Formula, Symmetry, Case, Method, Remark, Result
the reaction SiH* → H* + Si* on Si-terminated NbSi2(10-12), -, -, r²SCAN+rVV10//rev-vdW-DF2, not checked against measurements, "reaction energy relative to isolated adsorbed species, without coadsorbate interactions 0.00 eV"
gas-phase ion-pair formation e⁻ + Rh(acac)(C2H4)2 → Rh(C2H4)2⁺ + acac⁻ + e⁻, -, acac: acetylacetonato, r²SCAN-D4//ωB97X-D3(BJ), not checked against measurements; a ground state's spin is unsure, reaction threshold energy from thermochemistry at 0 K 7.99 eV
"Si0.5Ge0.5(100)(2×1) with one H at each end of every dimer, after taking up 0.8 × 10¹⁴ HCl/cm²", -, "recoil ejection of SiH2 from the surface, outward momentum normal to the surface imparted to the entire SiH2 moiety, attached via 2 Si–Si bonds with its Si lying 1.84 Å beneath the topmost atom, 1.22 nm² simulation cell, 0 K", r2SCAN, Bader's method divides the host's own bonds unreliably, q_Bader of the kicked Si (before the kick) 1.30 e; mean partial charge from Bader analysis on the silicon attached to it before momentum transfer 0.15 e
zinc-blende BP, F-43m, Ge on B's site, r2SCAN, -, "nearest-neighbour Ge–P distance, charge state +1 2.19 Å; germanium displacement from the lattice site in the +1 charge state 0.03 Å"
H* + SiI* → Si* + HI* on Mo(110), -, -, RPBE//rev-vdW-DF2, not checked against measurements, "reaction energy relative to isolated adsorbed species, without coadsorbate interactions 1.46 eV"
underdense amorphous InGaZnO4 of density 5.24 g/cm³, -, "Ga atom (bonded to 4 O; 3.26 Å from the defect) at an O vacancy holding one H (charge +1; as H on metal; the missing O was bonded to 2 In and 1 Ga; nearest metals Ga at 1.8 Å, In at 2.3 Å, In at 2.4 Å, Ga at 3.3 Å and In at 3.4 Å)", HSE06 on r²SCAN geometries, such values missed their lab check; a learned potential made the glass, C_Q(⁷¹Ga) -21.3 MHz
Pca21-phase HfO2 doped with 12.5% Gd and 6.25% Ti (cation-site basis) and containing 3.12% compensating O vacancies (O-site basis), -, "stress-free, Hf26Gd4Ti2O62 SQS supercell, one configuration", LDA, not checked against measurements; the polar phase is strongly distorted, lattice constant a 5.158 Å; b lattice parameter 5.036 Å; c 5.041 Å
Mo4F20 sublimation, -, "molecular solid crystallizing in C2/m, primitive cell containing 1 formula unit", PBE0-D4//rev-vdW-DF2, the same calculation in rev-vdW-DF2 missed its lab check on differences between like compounds, static sublimation energy without vibrational contributions 102.7 kJ/mol; molar sublimation enthalpy Δ_subH_m(298 K) 97.6 kJ/mol; D4 term of the sublimation energy excluding zero-point and thermal effects 118.0 kJ/mol
"methyl-terminated amorphous SiO2 with residual OH (2.8 Si-CH3 and 1.4 OH per nm²), a model of SiOCH", -, "reaction O-H* + Hf(NMe2)4 → O-Hf(NMe2)3* + HNMe2 (Hf(NMe2)4 = tetrakis(dimethylamido)hafnium) at a full inhibitor layer of acetic acid (bound by AcOH + OH* → C2H3O2* + H2O; 0.7 per nm²), surface cell area 1.45 nm², p = 10 Pa", transition-state theory on HSE06-D3(BJ)//r²SCAN+rVV10, not checked against measurements; one patch of a glass that a learned potential made; the slab may have a lower form; with estimated vibrations, "Arrhenius activation energy of the gaseous product's desorption step, 250 °C 0.52 eV; 250 °C desorption rate constant of the gaseous product, as log10(k/s⁻¹) 12.7"
bare α-Al2O3(0001), -, "surface Al atom (bonded to 6 O, and to Si of the adsorbate; 1.2 Å below the adsorbate-free surface's top heavy atom) beside reacted SiBr4 (split into Br3Si (on Al and O) and Br (on Al)), coverage 0.73 per nm²", r²SCAN on r²SCAN+rVV10 geometries, other products may be lower, net Bader charge of the aluminum atom in the ground state 2.50 e; Bader charge of Al with the core hole (hole charge included) 2.97 e
uncovered (111) face of iridium, -, "Al atom (bonded to 2 Cl and C, and to 3 Ir of the surface) of intact adsorbed AlMeCl2, areal coverage of 0.98 per square nanometer", RPBE ΔSCF on r²SCAN+rVV10 geometries, "its lab check passed, but had no case like this; its calibration, in a metal, may not carry over", Fermi-referenced Al 2p3/2 XPS binding energy calibrated to a single measured peak 73.50 eV
uncoated Cu2O(111) substrate, -, "ordered monolayer of the sulfonic acid C18H38O3S (R-SO3H → RSO3* + H*, R = octadecyl, H* on a surface anion), surface density 3.23 molecules per nm², 1 in each cell", optB88-vdW on rev-vdW-DF2 geometries, not checked against measurements; a non-stoichiometric surface may be more stable; includes a rearrangement of the surface, grafting energy per molecule from the vapour onto the ungrafted surface (favourable when negative) -4.18 eV
hydroxylated monoclinic ZrO2 (-111) facet with 4.5 μ-OH groups per nm², -, "Cl atom (in ClMoO2; bonded to Mo) of the adsorbed product of the step O-H* + MoO2Cl2 → O-MoO2Cl* + HCl, areal coverage of 0.75 per square nanometer", r²SCAN ΔSCF on r²SCAN+rVV10 geometries, "its lab check passed, but had no case like this; the product may have lower forms", "Cl 2p3/2 binding energy (referenced to the vacuum level of the adsorbate-free surface, calibrated to one measured line) 203.90 eV"
single Mo adatom supported on a MoS2 monolayer sheet, -, -, transition-state theory on HSE06//r²SCAN+rVV10 with r²SCAN+rVV10's prefactor, the same calculation in r2SCAN+rVV10 missed its lab check on barriers; functionals disagree on its spin, Γ_hop per path in the easiest direction at 25 °C 2.4e+10 s⁻¹; Γ_hop per path in the easiest direction at 100 °C 6.5e+10 s⁻¹
aluminium, Fm-3m, "grain-boundary-free, perfectly rough surfaces (p = 0), orientationally averaged", r²SCAN + a Boltzmann size-effect model, -, electrical resistivity as a 5 nm thin film at 295 K 6.81 micro-ohm cm; electrical resistivity as a 10 nm thin film at 295 K 4.65 micro-ohm cm; electrical resistivity as a 20 nm thin film at 295 K 3.44 micro-ohm cm; electrical resistivity as a 50 nm thin film at 295 K 2.65 micro-ohm cm
gas-phase reaction Cu(nacnac)(py) → Cu(nacnac) + pyridine, -, "nacnac: N,N'-dimethyl-2,4-pentanediiminato, py: pyridine", a collision-limit estimate on CCSD(T)//PBE0-D3(BJ), not checked against measurements, "upper-bound log10 k(p→∞) at 200 °C, with k in s⁻¹ 8.2; upper-bound log10 k(p→∞) at 300 °C, with k in s⁻¹ 10.0; upper-bound log10 k(p→∞) at 400 °C, with k in s⁻¹ 11.3"